Task: estimate the DFT (LDA) result for MgPt2Sn (space group I4/mmm).
Answer: elastic stiffness c44 80.38 GPa

Q: What does WC give for ordered Si0.5Ge0.25Sn0.25 (space group R3m)?
A: The computed energy gap is 0.00 eV.

Task: estimate the DFT-r2SCAN result for intermetallic La2PtCuZn4 (space group Amm2).
Answer: V/N 19.5 A^3/atom

Task: estimate the MACE-MPA-0 (machine-learned potential) result for intermetallic TiCu4Al (space group Cmmm).
Answer: heat of formation -0.19 eV/atom

Q: What does rMS-RPBEl give for Ga2InPd3Rh3Zn3 (space group Cmm2) (P = 4 GPa)?
A: The computed energy gap is 0.00 eV.

Task: estimate the vdW-DF-C09 result for Si2Te (space group Cmcm) (P = 2 GPa).
Answer: electronic density of states near the Fermi level (within about 0.2 eV) 0.236 states/eV per atom

Task: estimate the DFT-r2SCAN result for C2GeZr (space group P3m1).
Answer: D_calc 5.437 g cm⁻³, mean nearest-neighbor separation 2.036 Å, lattice constant a 3.462 Å, cell length c 5.529 Å and average distance from the Ge site to its 4 nearest neighbors 2.053 Å

Q: What does DFT-PBEsol give for Ba10CaLa (space group I4/mmm)?
A: The V/N is 53.6 A^3/atom.

Task: estimate the DFT-r2SCAN result for ordered Ge0.5SiSn0.5PbC2 (space group P1) (uniaxial strain ∥ [001]: -1%).
Answer: strain energy per atom 1.101 meV atom⁻¹ and σ_uniaxial (tensile > 0) -2.182 GPa

Q: What does MS0 give for CsGeIO6 (space group P312)?
A: The heat of formation is -1.25 eV/atom.

Q: What does DFT-r2SCAN give for intermetallic MnGa (space group P213)?
A: The V/N is 14.5 A^3/atom.

Task: estimate the HSE12s+SOC result for intermetallic NbAl (space group P4/nmm).
Answer: computed energy gap 0.00 eV